Computed values

We ran B2GP-PLYP-D3(BJ)//ωB97X-D3(BJ) on dissociative electron attachment to gas-phase TaClBr yielding TaBr⁻ + Cl (remark: not checked against measurements; includes a large, rough spin-orbit shift; a ground state's spin is unsure) and found that its thermochemical threshold energy at 0 K is 3.88 eV.

When the gas-phase dissociative ionization e⁻ + GeCl2(py) → GeCl2⁺ + pyridine + 2 e⁻ (py: pyridine) is calculated with r2SCAN-D4//ωB97X-D3(BJ) (remark: not checked against measurements), the thermochemical threshold energy at 0 K is 11.02 eV.

When gas-phase AsCl2⁺ production via e⁻ + AsCl2(SH) → AsCl2⁺ + SH + 2e⁻ is calculated with B2GP-PLYP-D3(BJ)//ωB97X-D3(BJ) (remark: not checked against measurements), the thermochemical threshold energy at 0 K is 11.06 eV.

We ran PBE0-D3(BJ)//ωB97X-D3(BJ) on the gas-phase ion-pair formation e⁻ + InH2(OH2) → InH2⁻ + H2O⁺ + e⁻ (remark: not checked against measurements) and found that its thermochemical threshold energy at 0 K is 11.42 eV.

When the ionizing collision of an electron with a free BOCl2 molecule producing BCl2 + O⁺ + 2e is calculated with ωB97M-V//ωB97X-D3(BJ) (remark: not checked against measurements; unsure, as CCSD(T) disagrees), the thermochemical threshold energy at 0 K is 19.70 eV.

We ran r2SCAN-D4//ωB97X-D3(BJ) on the gas-phase dissociative ionization e⁻ + nPrCHO → nPr⁺ (rearranged) + HCO + 2 e⁻ (parent molecule: butanal) and found that its thermochemical threshold energy at 0 K is 10.52 eV.

We ran ωB97M-V//ωB97X-D3(BJ) on the gas-phase ion-pair dissociation e⁻ + BH3(AsH3) → BH2(AsH3)⁺ + H⁻ + e⁻ (remark: not checked against measurements) and found that its thermochemical threshold energy at 0 K is 9.78 eV.

We ran CCSD(T)//ωB97X-D3(BJ) on the gas-phase ion-pair formation e⁻ + SiMe3(NH2) → SiMe3⁺ + NH2⁻ + e⁻ (remark: not checked against measurements) and found that its thermochemical threshold energy at 0 K is 10.18 eV.

We ran ωB97M-V//ωB97X-D3(BJ) on the gas-phase ion-pair formation e⁻ + MoO2EtCl → MoO2Cl⁻ + C2H5⁺ + e⁻ (remark: not checked against measurements; unsure, as CCSD(T) disagrees; a ground state's spin is unsure) and found that its thermochemical threshold energy at 0 K is 8.21 eV.

We ran ωB97M-V//ωB97X-D3(BJ) on the gas-phase dissociative electron attachment e⁻ + TaOBr2 → TaOBr + Br⁻ (remark: not checked against measurements; a ground state's spin is unsure) and found that its thermochemical threshold energy at 0 K is 1.30 eV.

We ran PBE0-D3(BJ)//ωB97X-D3(BJ) on the formation of the loosely bound complex InCl(NH3)⁻ and a free Cl atom by DEA to InCl2(NH3) in the gas phase (remark: not checked against measurements) and found that its thermochemical threshold energy at 0 K is 2.08 eV.

We ran PBE0-D3(BJ)//ωB97X-D3(BJ) on the gas-phase dissociative ionization e⁻ + AlMe2(NH2) → AlMe(NH2) + CH3⁺ + 2 e⁻ (remark: not checked against measurements) and found that its thermochemical threshold energy at 0 K is 13.42 eV.

When the gas-phase dissociative electron attachment e⁻ + SiMe2(OiPr) → SiMe(OiPr)⁻ + CH3 is calculated with CCSD(T)//ωB97X-D3(BJ) (remark: not checked against measurements), the thermochemical threshold energy at 0 K is 2.04 eV.

We ran B2GP-PLYP-D3(BJ)//ωB97X-D3(BJ) on the gas-phase ion-pair formation e⁻ + HfCp(NH2)3 → Hf(NH2)3⁺ + Cp⁻ + e⁻ (remark: not checked against measurements) and found that its thermochemical threshold energy at 0 K is 8.44 eV.

When the gas-phase dissociative electron attachment e⁻ + Ga(NEtMe)3 → Ga(NEtMe)2 + NEtMe⁻ is calculated with r2SCAN-D4//ωB97X-D3(BJ) (remark: not checked against measurements), the thermochemical threshold energy at 0 K is 2.30 eV.

We ran ωB97M-V//ωB97X-D3(BJ) on the gas-phase ion-pair formation e⁻ + HfF4(OMe2) → HfF3(OMe2)⁺ + F⁻ + e⁻ (remark: not checked against measurements) and found that its thermochemical threshold energy at 0 K is 9.28 eV.

We ran r2SCAN-D4//ωB97X-D3(BJ) on the gas-phase dissociative ionization e⁻ + MgH(tBu) → Mg(tBu)⁺ + H + 2 e⁻ (remark: not checked against measurements) and found that its thermochemical threshold energy at 0 K is 9.00 eV.

We ran B2GP-PLYP-D3(BJ)//ωB97X-D3(BJ) on the ionizing collision of an electron with a free GeClI molecule producing GeI + Cl⁺ + 2e (remark: not checked against measurements) and found that its thermochemical threshold energy at 0 K is 16.80 eV.

We ran r2SCAN-D4//ωB97X-D3(BJ) on the gas-phase dissociative electron attachment e⁻ + Ir(EtCp)(CO)2 → Ir(CO)2 + EtCp⁻ (remark: not checked against measurements) and found that its thermochemical threshold energy at 0 K is 2.51 eV.

We ran PBE0-D3(BJ)//ωB97X-D3(BJ) on the gas-phase ion-pair dissociation e⁻ + PCl2(SH) → PCl(SH)⁺ + Cl⁻ + e⁻ (remark: not checked against measurements) and found that its thermochemical threshold energy at 0 K is 7.70 eV.

When the gas-phase dissociative electron attachment e⁻ + Te(tBu)F → TeF⁻ + tBu is calculated with CCSD(T)//ωB97X-D3(BJ) (remark: not checked against measurements), the thermochemical threshold energy at 0 K is 0.04 eV.

When the gas-phase ion-pair formation e⁻ + ZrCp(NH2)3 → ZrCp(NH2)2⁺ + NH2⁻ + e⁻ is calculated with B2GP-PLYP-D3(BJ)//ωB97X-D3(BJ) (remark: not checked against measurements), the thermochemical threshold energy at 0 K is 8.97 eV.

We ran ωB97M-V//ωB97X-D3(BJ) on the ionizing collision of an electron with a free ClNO molecule producing NO + Cl⁺ + 2e (remark: not checked against measurements) and found that its thermochemical threshold energy at 0 K is 14.53 eV.

We ran r2SCAN-D4//ωB97X-D3(BJ) on the gas-phase dissociative ionization e⁻ + Rh(EtCp)(CO)2 → Rh(EtCp)(CO) + CO⁺ + 2 e⁻ (remark: not checked against measurements; a ground state's spin is unsure) and found that its thermochemical threshold energy at 0 K is 16.40 eV.